When Ru(cyclo[C(CH2CH3)CCHCHCH])(dmpd) adsorbed on Ru(10-15) (dmpd: 2,4-dimethylpentadienyl) is calculated with rev-vdW-DF2, the net Bader charge on the adsorbate is -0.80 e, the work function change on adsorption (one adsorbate per 1.69 nm²) is -0.82 eV and the highest harmonic wavenumber of the adsorbate is 3077 cm-1.